Computed values

am-SiO$_{2}$ with a surface concentration of 4.1 Si-CH$_{3}$ moieties per nm², C atom (bonded to 3 H and O; C-O 1.43 Å; one of 2 alike) of intact adsorbed Hf(OMe)4, 0.69 nm⁻² coverage by r²SCAN ΔSCF on r²SCAN+rVV10 geometries (remark: not checked against measurements; one small patch, and a learned potential made the glass) => C 1s XPS chemical shift from C bound to 3 H and one O in gas-phase hafnium(IV) methoxide -0.37 eV, initial-state part of the C 1s shift (relative to C bonded to 3 H and O in gaseous Hf(OMe)4) 0.65 eV, final-state (screening) part of the C 1s shift (relative to C bonded to 3 H and O in gaseous Hf(OMe)4) -1.02 eV